Computed values

vdW-DF2 predicts that AgCuCoSn (Pmmm, No. 47) has a N(E) within ~0.2 eV of EF of 0.659 states/eV per atom and a mean Fermi speed of 3.695 10⁵ m/s.
PET-OMAD-S (machine-learned potential) gives Sn5SiGe6 (P3m1) (-3% biaxial strain in the (0001) plane, other dimensions held) a strain energy per atom of 20.96 meV/atom and a mean in-plane normal stress in the tension-positive convention of -4.369 GPa.
GW (G₀W₀@HSE06) predicts that BaCaPH (P6₃mc, No. 186) has a calculated band gap of 3.0 eV.
DFT (PBEsol) gives Sr₂In₆Si (P3̄m1, No. 164) (remark: without LO-TO splitting) an ω_max(Γ) of 246 cm⁻¹.
HSE06 hybrid DFT gives In₃GaAl₂Sb₅P (Cm, No. 8) a calculated lowest direct band-gap energy E_dir of 0.898 eV and a median optical transition energy of 3.794 eV.
r2SCAN meta-GGA gives Hf₂MoIn (P4/mmm, No. 123) a K0 of 133 GPa.
DFT-LDA predicts that CdMnAu₂ (Fm3̄m, No. 225) has a calculated band gap of 0.0 eV.
r2SCAN meta-GGA predicts that Pb₂HgS₂Cl₂ (C2/m, No. 12) (+1% biaxial strain parallel to (001)) (remark: doubtful) has an orientationally averaged effective hole mass (harmonic average) of 2.570 mₑ.
N12 gives LiBa2CuO4 (P4/mmm) (remark: without LO-TO splitting) an ω_max(Γ) of 527 cm⁻¹.
r2SCAN meta-GGA gives Fe2CoB2 (Immm) (at 5 GPa) a net magnetic moment μ of 1.0 μB/atom.
HSE06+D3 gives Bi₆Se₄S₂Te₃ (C2/m, No. 12) a calculated lowest direct band-gap energy E_dir of 1.547 eV and a total energy with respect to the Cm-ordered phase of -0.095 meV/atom.
r2SCAN+D3(BJ) predicts that CrIrTe (Cmcm, No. 63) (at 2 GPa) has a reflectivity at 589 nm of 55.87 %, an index of refraction n for 589 nm light of 4.970, an extinction coefficient at 589 nm of 3.068, an index of refraction n for 193 nm light of 1.516 and an extinction coefficient at 193 nm of 1.940.
MS0 gives C₄H₁₂Br₄CuN₂ (C2/c, No. 15) (at 6 GPa) a largest atomic spin magnetic moment of 0.523 Bohr magnetons.
r2SCAN meta-GGA predicts that Cu₆InO₈ (Fm3̄m, No. 225) has a lattice parameter along the a axis of 9.151 Å, a crystal density of 5.410 g/cc and a ⟨dNN⟩ of 1.929 Å.
r2SCAN+rVV10 gives Sn₃S₄Te₂ (P3̄m1, No. 164) an average volume per atom of 26 Å^3/atom.
PET-OMAD-S (machine-learned potential) predicts that KNaZnCdBiSb (P3m1, No. 156) has an average volume per atom of 29 Å^3/atom.